{"formula": "LiAs", "sg": "P21/c, #14", "xc": "HSE06", "calculated bandgap energy [eV]": 1.0}
{"formula": "LiCdSb3O6", "sg": "R3, #146", "xc": "r2SCAN", "calculated bandgap energy [eV]": 1.6}
{"formula": "La4PSe3", "sg": "Pm-3m, #221", "xc": "r2SCAN+rVV10", "calculated bandgap energy [eV]": 0.0}
{"formula": "antiperovskite Ho3InN", "xc": "r2SCAN", "remark": "4f levels left out", "calculated bandgap energy [eV]": 0.0}